When the initial uptake of tricarbonyl(1,3-cyclohexadiene)ruthenium after the inhibitor acetylacetone (enol) (100 Pa; a layer with a one-molecule gap in each cell wherever it stays) on clean TiN(100) vs. amorphous Si3N4 (4.3 NH2/nm², 4.3 NH/nm²) (precursor partial pressure 10 Pa) is calculated with transition-state theory on rev-vdW-DF2//r²SCAN+rVV10 (no better than guessing on published processes) (remark: this method missed its lab check on sticking probabilities; first steps on ideal surfaces, not a film's selectivity; one patch of a glass that a learned potential made; the slab has a lower form; this approach missed its lab check on selectivity; uptake on TiN(100) may be too low), the log10 of the uptake rate on TiN(100) over that on Si3N4 at 150 °C is -11.8, the log10 of the uptake rate on TiN(100) over that on Si3N4 at 250 °C is -9.7 and the log10 of the uptake rate on TiN(100) over that on Si3N4 at 350 °C is -8.3.